Computed values

According to PBEsol+D3(BJ), H2Mg2O3 in P-3m1 has a formation energy from the elements of -2.1 eV per atom.

At the MS1 level, HfNb2Pt in P42/mmc (remark: doubtful: it includes the strain energy of another functional's geometry) shows a formation energy from the elements of -0.6 eV per atom.

According to SG4, ordered In0.2Ga0.8P0.8Sb0.2 in R3m has a formation energy from the elements of -0.2 eV per atom.

According to SevenNet-l3i5+D3(BJ) (machine-learned potential), LuScS2BrCl in Pmm2 has a formation energy from the elements of -2.2 eV per atom.

According to DFT (PBEsol), MgBe3H4F4 in C2 has a formation energy from the elements of -1.6 eV per atom.

According to r2SCAN meta-GGA, Cu3NbS3Se in R3m has a formation energy from the elements of -0.7 eV per atom.

According to r²SCAN+SOC, NbV2C2 in R-3m has a formation energy from the elements of -0.6 eV per atom.

According to BEEF-vdW, MgScIrCu in F-43m has a formation energy from the elements of -0.5 eV per atom.

According to HSE06 hybrid DFT, BaLaCd2Sn2 in P-3m1 (remark: doubtful: it includes the strain energy of another functional's geometry) has a formation energy from the elements of -0.6 eV per atom.

At the HSE06 hybrid DFT level, ordered V2Ge0.5Si0.5N in P-6m2 (remark: doubtful: it includes the strain energy of another functional's geometry) shows a formation energy from the elements of -0.8 eV per atom.

According to r²SCAN+rVV10, TiTa2Si2 in P4/mbm has a formation energy from the elements of -0.7 eV per atom.

According to DFT (PBEsol), ZrScV10 in C2/m has a formation energy from the elements of 0.2 eV per atom.